underdense amorphous InGaZnO<sub>4</sub> of density 4.75 g/cm³, O atom (bonded to 2 In and 1 Ga; 3.19 Å from the defect) at interstitial H (charge -1; as H on metal; nearest metals In at 1.7 Å, In at 3.0 Å, Ga at 3.2 Å, In at 3.3 Å and Zn at 3.6 Å)
functional: r2SCAN meta-GGA
remark: not checked against measurements; a learned potential made the glass; usually not the lowest form at this charge; without the cell's charged background, about 0.2 eV higher per unit of positive charge; with the core hole its sign may differ
initial-state O 1s binding-energy shift (relative to its element's mean in the defect-free film): 0.32 eV
initial-state O 1s binding-energy shift (relative to the same atom without the defect): -0.14 eV